DFT results

Task: estimate the DFT-r2SCAN result for tetragonal Zr4RuP (P4/mcc, tetragonal).
Answer: net magnetization 0.0 μB per atom

Task: estimate the r2SCAN+rVV10 with independent particles and HSE06's gap result for tetragonal K2ZnGeS4 (P42/nnm, tetragonal).
Answer: electronic contribution to the relative permittivity at the independent-particle level 4.66, spread of the absorption onset energy E_onset between polarisations 0.43 eV, maximum theoretical power conversion efficiency (PCE) of a solar absorber layer 500 nm thick 3.0 % and absorption coefficient at 589 nm 0.00 per μm

Q: What does the Bethe-Salpeter equation (on r2SCAN's bands) give for tetragonal TlF (P4/nmm, tetragonal)?
A: The BSE-calculated electron–hole binding energy of the lowest-lying spin-singlet exciton is 0.273 eV, the first bright exciton energy above S1 is 0.000 meV and the total oscillator strength per unit volume of the lowest-energy bright exciton is 6.07 per nm³.

Q: What does DFT-r2SCAN give for NaNO3 (P2/c)?
A: The ΔHf is -1.0 eV atom⁻¹.
Experiment gives NaNO3 (R-3c) a formation enthalpy of -467.9 kJ/mol (298 K).

Task: estimate the r2SCAN+rVV10 result for Cs2SnH2F4 (I4/mmm).
Answer: net magnetization 0.0 μB per atom

Task: estimate the DFT-r2SCAN result for tetragonal LiPd2H (I4/mmm, tetragonal).
Answer: net magnetization 0.0 μB per atom

Task: estimate the DFT-r2SCAN result for 1T-Nb2CS2.
Answer: ρ_calc 5.24 g/cm^3 and Fermi-level density of states 0.29 per eV per atom

Q: What does r2SCAN, from the optical spectrum give for SrMgCd2 (Fm-3m)?
A: The Drude plasma frequency is 5.52 eV.

Q: What does DFT-r2SCAN give for rhombohedral Sr2SnB6S12 (R-3, rhombohedral)?
A: The ΔHf is -0.9 eV atom⁻¹.

Task: estimate the HSE06, of the electrons alone, at long wavelengths result for Cs2NaInF6 double perovskite.
Answer: birefringence 0.000 and refraction index 1.470

Task: estimate the r2SCAN+rVV10 result for LuTeI (P3m1).
Answer: static k value 10

Q: What does DFT-r2SCAN give for hexagonal Y2Mg3P4 (P63mc, hexagonal)?
A: The ρ_calc is 3.10 g/cm^3, the ΔE vs. competing phases is 46 meV atom⁻¹ and the cohesive energy (E_coh) is 4.23 eV atom⁻¹.

Q: What does PBEsol, Reuss's bound at 300 K give for rocksalt LaAs (Fm-3m, cubic)?
A: The PBEsol-calculated K_Reuss at 300 K is 68.8 GPa.
Experiment gives it a bulk modulus of 92 GPa.

Task: estimate the DFT-r2SCAN result for monoclinic KNO3 (C2/c, monoclinic).
Answer: ΔHf -1.0 eV atom⁻¹
When KNO3 (Pnma) is measured, the formation enthalpy is -494.63 kJ/mol (298.15 K).

Task: estimate the PBEsol, fully quasi-harmonic result for orthorhombic Ti2MoSn (Cmcm, orthorhombic).
Answer: mean linear thermal expansion coefficient at 300 K (full QHA, PBEsol) 8.5 ×10⁻⁶ K⁻¹

Q: What does r2SCAN+rVV10 give for Ga (R-3m)?
A: The ΔHf is 0.1 eV atom⁻¹.